Relaxed structures from a DFT study of Cu on In's site at the perfect screw dislocation in InP (F-43m)

They can include metastable forms and reference structures, such as a clean host or a free molecule. Learned potentials proposed many of the starting structures, and made any amorphous part.

The defect in the dipole's cell (CuIn287P288, charge +2), relaxed in r2SCAN:
576
Lattice="22.1075 -20.4519 2.0873 21.4886 20.4519 -2.0897 0 0 16.707" pbc="T T T"
In 31.323 10.65 -1.045
P 14.399 9.716 -0.789
P 28.898 9.854 -0.814
In 14.39 7.158 -0.695
In 26.462 14.113 -0.657
P 26.484 6.452 -0.613
P 21.647 9.81 -0.574
In 16.804 10.588 -0.635
In 24.053 10.687 -0.622
P 16.805 13.146 -0.605
P 24.051 13.242 -0.551
P 19.249 6.377 -0.538
In 21.65 7.255 -0.524
In 19.21 14.023 -0.516
In 19.273 3.826 -0.371
P 19.188 16.577 -0.356
In 21.588 17.464 -0.337
In 17.105 0.405 -0.032
In 42.383 0.421 0.011
In 24.156 0.459 0
P 21.497 20.009 -0.037
P 14.776 -0.534 0.054
P 29.235 -0.307 0.084
In 6.025 0.497 0.101
In 21.878 -2.983 0.303
P 26.784 -3.783 0.446
In 14.703 -3.074 0.416
P 5.917 3.035 0.413
In 37.405 3.755 0.409
In 29.179 -2.836 0.54
P 34.992 2.834 0.552
P 12.351 -4.046 0.736
In 8.326 3.842 0.682
In 12.288 -6.562 0.809
P 8.328 6.41 0.791
P 31.631 -7.23 0.889
In 32.546 7.222 0.868
In 31.639 -9.804 1
P 10.75 9.768 1.035
P 32.549 9.779 1.003
In 30.105 3.824 1.095
In 10.746 7.2 1.143
P 9.84 -7.248 1.169
In 34.031 -6.393 1.236
P 30.134 6.394 1.185
P 34.001 -3.793 1.323
In 13.173 10.575 1.258
In 27.686 10.718 1.299
P 13.231 2.887 1.387
P 15.616 6.335 1.428
P 27.696 13.274 1.397
P 11.156 -0.615 1.523
In 18.022 7.203 1.534
In 25.265 7.296 1.481
P 18.018 9.761 1.469
P 25.276 9.85 1.453
In 20.425 10.635 1.517
In 15.583 13.994 1.467
P 4.946 -3.782 1.63
In 36.436 -3.031 1.629
In 7.345 -2.875 1.555
P 27.716 3.044 1.61
In 15.625 3.776 1.593
P 22.866 6.414 1.574
P 20.418 13.191 1.571
In 22.824 14.068 1.557
P 20.488 2.967 1.75
In 22.877 3.862 1.732
P 22.792 16.619 1.734
P 36.249 -0.477 1.927
In 13.464 0.38 2.011
In 27.759 0.505 1.957
P 18.201 -0.468 2.13
P 25.397 -0.411 2.107
In 20.585 0.425 2.091
In 38.7 0.389 2.058
In 2.389 0.456 2.073
P 7.241 -0.356 2.167
P 20.811 -17.484 2.385
In 23.214 -16.598 2.402
P 23.11 -3.834 2.414
In 18.283 -3.017 2.398
P 15.885 -3.896 2.531
In 25.509 -2.955 2.47
P 38.65 2.927 2.46
In 4.72 3.874 2.519
P 23.181 -14.044 2.558
In 18.332 -13.257 2.589
In 25.59 -13.179 2.645
In 20.736 -9.823 2.613
P 20.729 -7.264 2.565
In 23.134 -6.391 2.58
P 15.917 -14.137 2.683
P 18.326 -10.699 2.658
P 25.587 -10.616 2.679
P 28 -7.185 2.743
In 15.893 -6.449 2.663
P 30.441 -3.763 2.749
In 11.041 -3.019 2.695
In 33.837 3.772 2.738
In 27.995 -9.75 2.827
P 9.554 3.122 2.843
In 13.485 -9.859 2.865
P 13.488 -7.307 2.912
In 30.419 -6.352 2.931
P 33.78 6.333 2.903
In 9.488 0.586 3.089
In 31.331 10.672 3.124
P 31.355 3.117 3.245
P 35.286 -7.315 3.305
In 8.629 -6.327 3.302
P 11.984 6.341 3.282
In 28.902 7.286 3.284
P 28.911 9.841 3.347
In 11.988 3.769 3.401
P 14.382 9.757 3.392
P 8.666 -3.757 3.507
In 32.825 -3.124 3.505
In 14.392 7.192 3.484
In 16.797 10.603 3.542
In 26.46 14.1 3.52
P 19.239 6.359 3.641
P 26.495 6.45 3.559
P 21.644 9.799 3.604
In 24.049 10.677 3.554
P 16.79 13.165 3.57
P 24.05 13.231 3.625
P 37.682 -3.896 3.687
P 16.851 2.917 3.73
In 26.487 3.903 3.688
In 21.641 7.244 3.655
In 19.2 14.033 3.662
In 3.707 -2.95 3.766
In 40.085 -3.017 3.826
P 24.107 3.008 3.835
In 19.253 3.804 3.808
P 19.168 16.591 3.824
In 21.573 17.474 3.846
In 31.089 0.751 3.91
P 39.991 -0.466 4.09
In 42.392 0.422 4.148
P 21.462 20.02 4.148
P 3.537 -0.417 4.152
P 21.822 -0.441 4.184
P 28.913 -0.413 4.196
In 16.898 0.382 4.155
In 35.33 0.411 4.171
In 5.911 0.454 4.242
In 24.192 0.468 4.156
P 14.462 -0.489 4.259
P 24.426 -17.451 4.472
In 19.578 -16.645 4.491
P 19.503 -3.872 4.495
In 21.898 -2.99 4.48
In 19.52 -6.427 4.65
P 26.735 -3.797 4.619
In 14.637 -3.034 4.592
P 5.944 3.016 4.592
In 37.468 3.798 4.603
P 19.551 -14.09 4.662
P 26.8 -14.022 4.74
In 21.962 -13.212 4.651
P 21.952 -10.654 4.704
P 17.117 -7.302 4.735
P 24.354 -7.224 4.691
In 29.146 -2.969 4.748
P 33.036 -0.665 4.687
In 14.715 -13.278 4.804
In 17.121 -9.856 4.76
In 24.363 -9.786 4.753
In 26.761 -6.364 4.798
P 35.056 2.904 4.769
In 29.209 -13.178 4.933
P 14.713 -10.729 4.909
P 29.206 -10.619 4.932
P 12.196 -3.778 4.885
In 8.326 3.959 4.904
In 12.232 -6.37 4.977
P 8.315 6.493 4.981
In 32.569 7.232 5.036
P 31.634 -7.26 5.062
In 31.628 -9.826 5.169
P 10.75 9.785 5.215
P 32.551 9.786 5.17
P 9.834 -7.218 5.348
In 10.753 7.218 5.318
In 34.084 -6.59 5.408
In 30.057 3.965 5.396
P 30.127 6.484 5.371
P 34.149 -4.055 5.487
In 13.172 10.583 5.475
In 27.686 10.689 5.466
P 13.214 2.824 5.598
P 15.607 6.313 5.599
P 18.015 9.756 5.638
P 25.273 9.84 5.628
P 27.682 13.244 5.575
In 7.369 -2.923 5.706
P 22.869 6.409 5.748
In 18.013 7.195 5.709
In 25.268 7.289 5.653
In 20.423 10.635 5.69
P 20.421 13.194 5.74
In 15.585 13.984 5.664
In 22.829 14.073 5.729
P 4.955 -3.8 5.803
In 36.512 -3.089 5.803
P 27.705 3.045 5.802
In 15.611 3.747 5.779
P 20.492 2.965 5.92
In 22.881 3.858 5.905
P 22.806 16.628 5.9
In 9.464 0.547 6.041
P 18.209 -0.478 6.225
P 36.568 -0.536 6.154
In 20.591 0.421 6.225
In 27.688 0.52 6.237
P 7.123 -0.418 6.295
P 25.357 -0.42 6.306
In 38.917 0.405 6.253
In 2.372 0.456 6.283
In 13.359 0.342 6.444
P 20.801 -17.487 6.554
In 23.206 -16.606 6.571
P 23.111 -3.833 6.604
In 18.272 -3.022 6.556
P 38.69 2.93 6.646
P 23.18 -14.051 6.732
P 20.731 -7.259 6.75
P 15.877 -3.907 6.662
In 25.511 -2.967 6.674
In 4.715 3.873 6.669
In 18.346 -13.239 6.768
In 25.588 -13.182 6.823
P 18.331 -10.685 6.843
In 20.741 -9.816 6.794
In 15.893 -6.459 6.821
In 23.136 -6.391 6.765
P 15.932 -14.105 6.874
P 25.577 -10.624 6.855
P 27.98 -7.218 6.916
P 30.404 -3.839 6.917
P 33.016 -0.679 6.917
In 33.824 3.813 6.929
In 13.486 -9.855 7
In 27.99 -9.782 7.001
P 13.479 -7.303 7.007
P 9.543 2.982 6.972
In 30.399 -6.414 7.105
In 11.046 -3.13 7.127
P 33.774 6.361 7.09
In 31.324 10.645 7.306
In 8.607 -6.354 7.492
In 32.83 -3.211 7.463
P 31.343 3.121 7.457
P 11.968 6.334 7.453
In 28.889 7.294 7.507
P 28.901 9.84 7.533
P 35.277 -7.306 7.564
P 11.155 -0.615 7.613
In 11.939 3.768 7.552
P 14.398 9.717 7.566
P 8.616 -3.798 7.72
In 31.022 0.665 7.664
P 26.485 6.446 7.74
In 14.39 7.159 7.658
In 16.804 10.588 7.719
In 24.053 10.684 7.729
P 16.804 13.146 7.75
In 26.462 14.111 7.692
P 19.249 6.376 7.815
In 21.651 7.254 7.829
P 21.647 9.809 7.779
P 24.051 13.24 7.801
In 19.209 14.023 7.838
P 37.672 -3.909 7.914
In 3.721 -2.933 7.933
P 16.885 2.931 7.911
In 26.47 3.905 7.89
In 40.075 -3.025 8.024
P 24.094 3.001 8.017
In 19.276 3.825 7.983
P 19.187 16.578 8
In 21.588 17.465 8.018
In 35.234 0.387 8.134
P 3.62 -0.396 8.328
In 17.109 0.405 8.326
P 21.494 20.009 8.319
P 14.778 -0.534 8.409
P 39.997 -0.48 8.355
P 21.775 -0.435 8.368
P 28.934 -0.428 8.406
In 42.385 0.421 8.364
In 24.156 0.462 8.369
In 6.023 0.496 8.455
P 24.417 -17.448 8.648
In 19.604 -16.627 8.675
P 19.48 -3.863 8.669
In 21.878 -2.984 8.66
P 19.563 -14.078 8.839
In 21.972 -13.207 8.827
In 19.507 -6.42 8.828
P 26.756 -3.801 8.808
In 14.703 -3.074 8.77
P 5.916 3.034 8.767
In 37.437 3.765 8.771
P 26.803 -14.021 8.918
P 21.959 -10.651 8.881
In 17.11 -9.844 8.94
In 24.368 -9.785 8.934
P 17.099 -7.287 8.915
P 24.361 -7.224 8.87
In 29.177 -2.987 8.942
P 35.008 2.85 8.926
In 14.712 -13.244 8.988
In 26.77 -6.369 8.98
In 8.326 3.841 9.036
In 29.206 -13.156 9.144
P 14.69 -10.688 9.087
P 29.211 -10.598 9.123
P 12.351 -4.047 9.089
P 8.328 6.409 9.145
P 31.631 -7.231 9.249
In 12.288 -6.563 9.162
In 32.559 7.229 9.24
In 31.639 -9.808 9.356
P 10.749 9.767 9.391
P 32.551 9.784 9.358
P 9.84 -7.252 9.521
In 10.745 7.199 9.497
In 34.033 -6.398 9.6
In 30.058 3.909 9.634
P 30.129 6.446 9.563
In 13.172 10.575 9.613
In 27.685 10.717 9.645
P 33.997 -3.79 9.696
P 13.231 2.887 9.74
P 27.696 13.273 9.746
P 15.616 6.335 9.781
In 25.265 7.294 9.839
P 18.018 9.761 9.822
P 25.277 9.847 9.804
In 15.583 13.994 9.823
In 7.345 -2.876 9.907
P 11.156 -0.615 9.876
In 15.626 3.776 9.945
P 22.867 6.411 9.926
In 18.022 7.203 9.887
In 20.425 10.635 9.87
P 20.418 13.191 9.924
In 22.824 14.068 9.909
P 4.946 -3.784 9.982
In 36.443 -3.04 9.985
P 27.693 3.046 9.99
P 20.492 2.965 10.103
In 22.881 3.86 10.094
P 22.792 16.619 10.087
P 36.269 -0.489 10.318
In 13.464 0.379 10.364
In 38.718 0.388 10.427
In 2.386 0.457 10.428
P 18.209 -0.466 10.487
P 7.24 -0.357 10.52
P 25.397 -0.411 10.476
In 20.597 0.425 10.456
In 27.746 0.537 10.464
P 20.811 -17.484 10.739
In 23.214 -16.598 10.756
P 23.11 -3.832 10.77
In 18.285 -3.016 10.754
In 25.508 -2.958 10.85
P 38.656 2.926 10.825
P 23.181 -14.044 10.912
In 18.338 -13.253 10.944
P 20.728 -7.263 10.919
In 23.133 -6.39 10.938
P 15.887 -3.894 10.884
In 4.719 3.874 10.873
P 15.921 -14.13 11.039
In 25.59 -13.18 11
P 18.327 -10.696 11.012
P 25.586 -10.617 11.034
In 20.737 -9.822 10.968
In 15.895 -6.447 11.018
In 11.041 -3.019 11.048
P 27.998 -7.187 11.103
P 30.447 -3.768 11.136
In 33.818 3.774 11.148
In 13.488 -9.855 11.223
In 27.994 -9.752 11.184
P 9.554 3.121 11.196
P 13.489 -7.304 11.266
In 30.419 -6.362 11.298
P 33.784 6.336 11.27
In 9.487 0.585 11.442
In 31.332 10.677 11.483
P 11.984 6.341 11.635
P 35.285 -7.315 11.666
In 8.629 -6.328 11.654
P 31.357 3.118 11.681
In 28.885 7.321 11.669
P 14.383 9.756 11.746
P 28.905 9.867 11.704
In 11.988 3.768 11.754
In 14.392 7.191 11.837
P 8.666 -3.758 11.859
In 32.835 -3.078 11.888
P 26.49 6.45 11.918
In 16.797 10.603 11.895
In 24.049 10.678 11.906
P 16.79 13.164 11.925
In 26.46 14.1 11.87
P 37.68 -3.898 12.047
P 19.24 6.359 11.993
In 21.641 7.244 12.009
P 21.644 9.799 11.956
P 24.05 13.231 11.976
In 19.2 14.033 12.016
In 3.707 -2.95 12.118
P 16.852 2.918 12.082
In 26.481 3.904 12.097
In 40.082 -3.018 12.182
P 24.103 3.003 12.196
In 19.254 3.804 12.161
P 19.168 16.59 12.179
In 21.572 17.473 12.2
P 39.99 -0.469 12.462
P 3.537 -0.417 12.505
P 21.843 -0.437 12.548
In 16.898 0.383 12.508
In 42.389 0.421 12.507
P 21.464 20.019 12.504
P 14.462 -0.488 12.612
P 28.927 -0.388 12.606
In 35.321 0.41 12.562
In 5.91 0.454 12.595
In 24.223 0.464 12.557
In 31.111 0.814 12.626
P 24.425 -17.451 12.826
In 19.583 -16.644 12.848
P 19.505 -3.87 12.849
In 21.9 -2.985 12.841
In 14.638 -3.032 12.945
P 5.943 3.016 12.946
P 19.553 -14.089 13.017
In 21.963 -13.21 13.006
P 24.355 -7.222 13.046
In 19.522 -6.424 13.005
P 26.739 -3.79 12.985
In 37.456 3.795 12.967
P 26.8 -14.023 13.094
P 21.953 -10.652 13.058
In 17.123 -9.854 13.115
In 24.363 -9.784 13.108
P 17.119 -7.3 13.09
In 29.149 -2.949 13.135
P 33.054 -0.675 13.109
In 14.719 -13.277 13.166
In 26.761 -6.356 13.158
P 12.197 -3.776 13.238
P 35.054 2.9 13.154
In 29.209 -13.179 13.287
P 14.715 -10.727 13.265
P 29.206 -10.621 13.287
In 12.233 -6.366 13.332
In 8.326 3.958 13.257
P 8.315 6.492 13.335
P 31.632 -7.261 13.424
In 32.565 7.239 13.409
In 31.627 -9.825 13.525
P 32.553 9.795 13.526
P 10.751 9.784 13.569
P 9.835 -7.213 13.702
P 30.118 6.523 13.736
In 10.753 7.218 13.671
In 34.079 -6.577 13.766
In 30.065 4.012 13.843
In 13.172 10.583 13.827
In 27.681 10.701 13.828
P 34.142 -4.052 13.858
P 27.68 13.254 13.931
P 13.213 2.824 13.951
P 15.607 6.313 13.952
In 25.265 7.295 14.013
P 18.016 9.756 13.991
P 25.27 9.845 13.982
In 20.424 10.635 14.043
In 15.583 13.988 14.018
In 7.369 -2.923 14.059
In 15.611 3.747 14.131
P 22.867 6.409 14.102
In 18.013 7.195 14.062
P 20.422 13.193 14.093
In 22.83 14.072 14.082
P 4.955 -3.8 14.154
In 36.499 -3.079 14.158
P 27.714 3.032 14.17
P 20.489 2.966 14.274
In 22.878 3.858 14.265
P 22.807 16.627 14.253
In 9.464 0.548 14.394
P 36.549 -0.54 14.542
P 18.209 -0.477 14.577
P 7.123 -0.418 14.647
In 20.59 0.421 14.578
In 38.889 0.402 14.619
In 2.373 0.456 14.637
P 25.432 -0.391 14.686
In 27.824 0.504 14.746
In 13.358 0.343 14.797
P 20.802 -17.487 14.911
In 23.206 -16.606 14.926
In 18.272 -3.021 14.91
P 15.877 -3.905 15.015
P 23.12 -3.825 14.958
In 25.518 -2.938 15.041
P 38.687 2.929 15.004
In 4.715 3.873 15.023
P 23.18 -14.051 15.086
In 18.345 -13.239 15.125
In 20.743 -9.813 15.149
P 20.735 -7.256 15.104
In 23.141 -6.383 15.121
P 15.933 -14.107 15.233
In 25.588 -13.181 15.177
P 18.333 -10.684 15.198
P 25.578 -10.624 15.208
In 15.895 -6.458 15.175
P 27.982 -7.217 15.269
P 30.41 -3.829 15.275
P 32.83 -0.597 15.339
P 9.543 2.982 15.325
In 33.697 3.774 15.303
In 13.488 -9.852 15.357
In 27.99 -9.778 15.354
P 13.481 -7.3 15.361
P 33.768 6.339 15.446
In 30.394 -6.388 15.46
In 11.046 -3.128 15.481
P 31.316 2.873 15.713
In 8.608 -6.35 15.847
In 32.832 -3.108 15.81
P 11.969 6.334 15.807
P 35.279 -7.309 15.915
Cu 31.055 0.658 15.895
In 11.939 3.768 15.905
In 28.888 7.311 15.875
P 11.154 -0.614 15.968
P 8.616 -3.795 16.074
In 26.472 3.905 16.235
P 37.669 -3.907 16.267
In 3.722 -2.934 16.286
P 16.883 2.932 16.264
In 40.069 -3.026 16.377
P 24.091 3.003 16.371
In 35.064 0.331 16.467
P 39.998 -0.481 16.708
P 3.622 -0.397 16.681
P 21.772 -0.435 16.719
P 24.417 -17.448 17.002
In 19.599 -16.628 17.031
P 19.479 -3.864 17.022
P 19.564 -14.078 17.193
In 21.972 -13.205 17.181
P 21.962 -10.649 17.235
P 24.37 -7.217 17.223
In 19.507 -6.42 17.181
P 26.804 -14.021 17.271
In 14.697 -13.256 17.345
In 17.107 -9.848 17.294
In 24.37 -9.778 17.286
P 17.099 -7.29 17.269
In 26.779 -6.345 17.327
P 14.689 -10.695 17.44
In 29.206 -13.155 17.497
P 29.212 -10.599 17.475
